DFT results

Crystal, Symmetry, Theory, Excess of the least direct gap over the band gap by DD-r2SCANH [eV]
ordered CuIn0.5Ga0.5S2, "I-42m, no. 121", DD-r2SCANH with spin-orbit coupling, 0.00
Y3Rb2BO4N2, "R-3m, no. 166", DD-r2SCANH with spin-orbit coupling, 0.05
MnHfO8As, "P2_1/m, no. 11", DD-r2SCANH with spin-orbit coupling, 0.00
Co2Ti2GeTe, "I-42d, no. 122", DD-r2SCANH with spin-orbit coupling, 0.00
Al2BeSiAs4, "Pc, no. 7", DD-r2SCANH with spin-orbit coupling, 0.22
HgAgLaCaO4, "P2/m, no. 10", DD-r2SCANH with spin-orbit coupling, 0.00
KBiO3 (potassium bismuthate), "R-3, no. 148", DD-r2SCANH with spin-orbit coupling, 0.08
PbO (lead monoxide), "Pnma, no. 62", DD-r2SCANH with spin-orbit coupling, 0.33
ZnKH3, "C2/c, no. 15", DD-r2SCANH with spin-orbit coupling, 0.02
B1 rubidium fluoride, -, DD-r2SCANH with spin-orbit coupling, 0.20
baddeleyite-type titania, -, DD-r2SCANH, 0.08
Au2BaGeS4, "I222, no. 23", DD-r2SCANH with spin-orbit coupling, 0.20
LiAgCu2HfTe2S2, Cmm2, DD-r2SCANH with spin-orbit coupling, 0.26
stibiotantalite (TaSbO4), -, DD-r2SCANH with spin-orbit coupling, 0.00